Calculated properties

When ordered La3SiTe1.5S0.5 (C2/m) is calculated with r2SCAN+rVV10 (remark: metallic, and in good metals electrons carry most of the heat), the bulk over shear modulus is 1.79, the longitudinal sound speed is 4.35 km/s, the transverse sound speed is 2.46 km/s, the mean sound speed is 2.74 km/s, the Debye temperature is 259 K and the minimum lattice thermal conductivity is 0.52 W/(m K).
We ran r2SCAN on CaRhGa (P4/nmm) (remark: metallic, and in good metals electrons carry most of the heat) and found that its bulk over shear modulus is 1.63, its longitudinal sound speed is 4.39 km/s, its transverse sound speed is 2.55 km/s, its mean sound speed is 2.83 km/s, its Debye temperature is 305 K and its minimum lattice thermal conductivity is 0.69 W/(m K).
When CsPrZnTe3 (Cmcm) is calculated with r2SCAN+rVV10, the bulk over shear modulus is 1.77, the longitudinal sound speed is 2.62 km/s, the transverse sound speed is 1.49 km/s, the mean sound speed is 1.66 km/s, the Debye temperature is 147 K and the minimum lattice thermal conductivity is 0.28 W/(m K).
When LiLaTh2N4 (Cmcm) is calculated with r2SCAN, the bulk over shear modulus is 2.62, the longitudinal sound speed is 4.68 km/s, the transverse sound speed is 2.35 km/s, the mean sound speed is 2.64 km/s, the Debye temperature is 311 K and the minimum lattice thermal conductivity is 0.82 W/(m K).
We ran r2SCAN on YGa2Ge (P4/mmm) (remark: metallic, and in good metals electrons carry most of the heat) and found that its bulk over shear modulus is 2.29, its longitudinal sound speed is 4.32 km/s, its transverse sound speed is 2.27 km/s, its mean sound speed is 2.54 km/s, its Debye temperature is 281 K and its minimum lattice thermal conductivity is 0.68 W/(m K).
When Cu2HfSeS2 (C2/m) is calculated with r2SCAN, the bulk over shear modulus is 2.38, the longitudinal sound speed is 3.79 km/s, the transverse sound speed is 1.97 km/s, the mean sound speed is 2.20 km/s, the Debye temperature is 245 K and the minimum lattice thermal conductivity is 0.60 W/(m K).
We ran r2SCAN+U on CoFeTa4O12 (Cmmm) and found that its bulk over shear modulus is 2.30, its longitudinal sound speed is 6.30 km/s, its transverse sound speed is 3.31 km/s, its mean sound speed is 3.70 km/s, its Debye temperature is 487 K and its minimum lattice thermal conductivity is 1.4 W/(m K).
When YIn2CrS6 (R3) is calculated with r2SCAN, the bulk over shear modulus is 2.44, the longitudinal sound speed is 5.49 km/s, the transverse sound speed is 2.83 km/s, the mean sound speed is 3.16 km/s, the Debye temperature is 338 K and the minimum lattice thermal conductivity is 0.80 W/(m K).
We ran r2SCAN on SrMgIn2Ga2 (P-3m1) (remark: metallic, and in good metals electrons carry most of the heat) and found that its bulk over shear modulus is 3.69, its longitudinal sound speed is 3.17 km/s, its transverse sound speed is 1.41 km/s, its mean sound speed is 1.60 km/s, its Debye temperature is 164 K and its minimum lattice thermal conductivity is 0.40 W/(m K).
When SrPtZn (Pnma) is calculated with r2SCAN (remark: metallic, and in good metals electrons carry most of the heat), the bulk over shear modulus is 2.43, the longitudinal sound speed is 3.57 km/s, the transverse sound speed is 1.84 km/s, the mean sound speed is 2.06 km/s, the Debye temperature is 220 K and the minimum lattice thermal conductivity is 0.52 W/(m K).
We ran r2SCAN+rVV10 on C21H28Cl6O3 (P1) and found that its bulk over shear modulus is 2.08, its longitudinal sound speed is 3.58 km/s, its transverse sound speed is 1.94 km/s, its mean sound speed is 2.16 km/s, its Debye temperature is 301 K and its minimum lattice thermal conductivity is 0.91 W/(m K).
We ran r2SCAN+U on Ca2NiRhO6 (C2/m) and found that its bulk over shear modulus is 3.09, its longitudinal sound speed is 6.56 km/s, its transverse sound speed is 3.12 km/s, its mean sound speed is 3.51 km/s, its Debye temperature is 466 K and its minimum lattice thermal conductivity is 1.4 W/(m K).
We ran r2SCAN+rVV10 on C10H10CoI (Cmcm) and found that its bulk over shear modulus is 1.82, its longitudinal sound speed is 2.92 km/s, its transverse sound speed is 1.64 km/s, its mean sound speed is 1.83 km/s, its Debye temperature is 247 K and its minimum lattice thermal conductivity is 0.71 W/(m K).
When SrCaZnSbAs (Cmc21) is calculated with r2SCAN+rVV10, the bulk over shear modulus is 1.68, the longitudinal sound speed is 4.19 km/s, the transverse sound speed is 2.41 km/s, the mean sound speed is 2.68 km/s, the Debye temperature is 265 K and the minimum lattice thermal conductivity is 0.55 W/(m K).
When Zr2Ta2Ru (I4/mmm) is calculated with r2SCAN (remark: metallic, and in good metals electrons carry most of the heat), the bulk over shear modulus is 2.52, the longitudinal sound speed is 4.64 km/s, the transverse sound speed is 2.36 km/s, the mean sound speed is 2.65 km/s, the Debye temperature is 297 K and the minimum lattice thermal conductivity is 0.74 W/(m K).
When Fe2VSn (Fm-3m) is calculated with r2SCAN (remark: metallic, and in good metals electrons carry most of the heat), the bulk over shear modulus is 1.98, the longitudinal sound speed is 5.46 km/s, the transverse sound speed is 3.00 km/s, the mean sound speed is 3.35 km/s, the Debye temperature is 416 K and the minimum lattice thermal conductivity is 1.1 W/(m K).
When Y4Co4In (C2/m) is calculated with r2SCAN (remark: metallic, and in good metals electrons carry most of the heat), the bulk over shear modulus is 2.47, the longitudinal sound speed is 4.26 km/s, the transverse sound speed is 2.18 km/s, the mean sound speed is 2.45 km/s, the Debye temperature is 266 K and the minimum lattice thermal conductivity is 0.64 W/(m K).
We ran r2SCAN on La3Zn3Ge2SbO14 (P321) and found that its bulk over shear modulus is 3.05, its longitudinal sound speed is 5.41 km/s, its transverse sound speed is 2.58 km/s, its mean sound speed is 2.90 km/s, its Debye temperature is 361 K and its minimum lattice thermal conductivity is 1.0 W/(m K).
When BaYAuSe3 (Cmcm) is calculated with r2SCAN+rVV10, the bulk over shear modulus is 2.05, the longitudinal sound speed is 3.57 km/s, the transverse sound speed is 1.94 km/s, the mean sound speed is 2.17 km/s, the Debye temperature is 217 K and the minimum lattice thermal conductivity is 0.47 W/(m K).
When CsLa(CO3)2 (C2/c) is calculated with r2SCAN, the bulk over shear modulus is 2.51, the longitudinal sound speed is 4.37 km/s, the transverse sound speed is 2.23 km/s, the mean sound speed is 2.50 km/s, the Debye temperature is 296 K and the minimum lattice thermal conductivity is 0.78 W/(m K).
We ran r2SCAN on praseodymium scandate (Pnma) and found that its bulk over shear modulus is 1.96, its longitudinal sound speed is 6.99 km/s, its transverse sound speed is 3.85 km/s, its mean sound speed is 4.29 km/s, its Debye temperature is 541 K and its minimum lattice thermal conductivity is 1.5 W/(m K).
We ran r2SCAN on Sc3PdGa2AlGe2 (Amm2) (remark: metallic, and in good metals electrons carry most of the heat) and found that its bulk over shear modulus is 1.78, its longitudinal sound speed is 5.59 km/s, its transverse sound speed is 3.17 km/s, its mean sound speed is 3.53 km/s, its Debye temperature is 405 K and its minimum lattice thermal conductivity is 0.99 W/(m K).
When Ca2CuNiN2 (Pmmm) is calculated with r2SCAN (remark: metallic, and in good metals electrons carry most of the heat), the bulk over shear modulus is 1.94, the longitudinal sound speed is 6.56 km/s, the transverse sound speed is 3.62 km/s, the mean sound speed is 4.04 km/s, the Debye temperature is 489 K and the minimum lattice thermal conductivity is 1.3 W/(m K).
We ran r2SCAN on La6RuZn5 (Immm) (remark: metallic, and in good metals electrons carry most of the heat) and found that its bulk over shear modulus is 2.55, its longitudinal sound speed is 3.50 km/s, its transverse sound speed is 1.78 km/s, its mean sound speed is 1.99 km/s, its Debye temperature is 201 K and its minimum lattice thermal conductivity is 0.45 W/(m K).
When Ti3Ga2O (P4132) is calculated with r2SCAN (remark: metallic, and in good metals electrons carry most of the heat), the bulk over shear modulus is 1.55, the longitudinal sound speed is 6.99 km/s, the transverse sound speed is 4.11 km/s, the mean sound speed is 4.56 km/s, the Debye temperature is 574 K and the minimum lattice thermal conductivity is 1.5 W/(m K).
We ran r2SCAN on Co12P7 (P-6) (remark: metallic, and in good metals electrons carry most of the heat) and found that its bulk over shear modulus is 2.33, its longitudinal sound speed is 6.64 km/s, its transverse sound speed is 3.47 km/s, its mean sound speed is 3.88 km/s, its Debye temperature is 526 K and its minimum lattice thermal conductivity is 1.6 W/(m K).
When Bi2FeF8 (C2/m) is calculated with r2SCAN+U, the bulk over shear modulus is 2.66, the longitudinal sound speed is 3.94 km/s, the transverse sound speed is 1.97 km/s, the mean sound speed is 2.21 km/s, the Debye temperature is 270 K and the minimum lattice thermal conductivity is 0.73 W/(m K).
We ran r2SCAN on Cr4Ga2CN (P-3m1) (remark: metallic, and in good metals electrons carry most of the heat) and found that its bulk over shear modulus is 1.36, its longitudinal sound speed is 6.53 km/s, its transverse sound speed is 3.97 km/s, its mean sound speed is 4.39 km/s, its Debye temperature is 577 K and its minimum lattice thermal conductivity is 1.6 W/(m K).
When Mg2IrSn (P63/mmc) is calculated with r2SCAN (remark: metallic, and in good metals electrons carry most of the heat), the bulk over shear modulus is 2.11, the longitudinal sound speed is 4.65 km/s, the transverse sound speed is 2.51 km/s, the mean sound speed is 2.80 km/s, the Debye temperature is 311 K and the minimum lattice thermal conductivity is 0.75 W/(m K).
When Y2PdZn (P4/mmm) is calculated with r2SCAN (remark: metallic, and in good metals electrons carry most of the heat), the bulk over shear modulus is 2.27, the longitudinal sound speed is 4.38 km/s, the transverse sound speed is 2.31 km/s, the mean sound speed is 2.58 km/s, the Debye temperature is 274 K and the minimum lattice thermal conductivity is 0.64 W/(m K).
When Ni2PdSi4 (R-3m) is calculated with r2SCAN (remark: metallic, and in good metals electrons carry most of the heat), the bulk over shear modulus is 2.41, the longitudinal sound speed is 6.70 km/s, the transverse sound speed is 3.46 km/s, the mean sound speed is 3.88 km/s, the Debye temperature is 484 K and the minimum lattice thermal conductivity is 1.3 W/(m K).
When AgFeV2O7 (P-1) is calculated with r2SCAN+U, the bulk over shear modulus is 2.45, the longitudinal sound speed is 5.59 km/s, the transverse sound speed is 2.87 km/s, the mean sound speed is 3.22 km/s, the Debye temperature is 409 K and the minimum lattice thermal conductivity is 1.1 W/(m K).